Computed values

LaNi2SnP in P4/nmm, (100) surface, 8.5 Å film by DFT-r2SCAN -> work function 4.0 eV
tetragonal Fe<sub>2</sub>AlSi (110) surface in P4/mmm, 15.7 Å thick layer by DFT (LDA) -> net moment 0.2 μB/atom
Sc4AsS4 in I4/m, Ga substituting for As, 1 in 4 by DFT-PBEsol -> density of states within about 0.4 eV of the Fermi level 0.362 states/eV per atom
monoclinic FeBi<sub>2</sub>F<sub>8</sub> in C2/m by DFT-r2SCAN (remark: doubtful) -> hole mass (harmonic mean over directions) 6.872 m_e
tetragonal Ta<sub>2</sub>B in I4/mcm by DFT-HSE06 -> density of states within about 0.4 eV of the Fermi level 0.325 states/eV per atom
monoclinic HfS<sub>3</sub> in P2<sub>1</sub>/m, Ru replacing S (site 2 of 3), 8.33% Ru doping by DFT-HSE06 -> theoretical widest gap near the Fermi level 1.219 eV, theoretical gap between filled and empty levels 1.219 eV, net spin moment of the cell 2 μB, largest spin moment on one atom 1.281 μB; vs experiment: undoped HfS3 (ZrSe3 type, P21/m): optical gap 2.8 eV (optical absorption)
tetragonal CoNiCuAl<sub>3</sub> in P4mm by PBEsol+DMFT -> largest lasting moment of a d shell in the paramagnet 0.266 μB, largest instantaneous moment of a d shell 1.335 μB
tetragonal Ba<sub>4</sub>Zn<sub>4</sub>N in I4/mmm, Rb replacing Ba, 1/16 substitution by DFT-r2SCAN -> density of states within about 0.4 eV of the Fermi level 0.686 states/eV per atom
orthorhombic La<sub>2</sub>Sb (001) surface in Pnma, 21.0 Å thick layer by DFT-PBEsol -> work function 2.9 eV
rhombohedral Ti<sub>5</sub>C<sub>4</sub>N in R-3m, Cl replacing C (site 2 of 2), 1/16 substitution by PET-MAD-S 1.6 (machine-learned potential) -> substitution energy 0.6 eV
NiAgCu2In2 in P3m1, Au substituting for Ag, 1 in 6 by SCAN+rVV10 (remark: doubtful: it includes the strain energy of another functional's geometry) -> substitution energy -0.5 eV
trigonal InGa<sub>3</sub>Al<sub>4</sub>N<sub>8</sub> in P3m1 by DD-r2SCANH -> theoretical widest gap near the Fermi level 3.040 eV, theoretical gap between filled and empty levels 3.040 eV
orthorhombic BaPdCl<sub>4</sub> (010) surface in Pbcn, 12.4 Å thick layer by DFT-HSE06 -> theoretical smallest direct gap 3.203 eV
tetragonal Ni<sub>8</sub>Si in I4/mmm by DFT-r2SCAN -> lattice constant a 7.341 Å, lattice constant c 3.493 Å
hexagonal Sc<sub>3</sub>Co<sub>2</sub>Al<sub>4</sub> in P-6 by DFT (LDA) -> density of states within about 0.4 eV of the Fermi level 0.671 states/eV per atom, spin polarisation near the Fermi level -2.99 %, largest spin moment on one atom 0.189 μB
monoclinic BaLa<sub>5</sub>Sb<sub>6</sub> in C2/m by DFT-r2SCAN -> shortest distance between two atoms 3.209 Å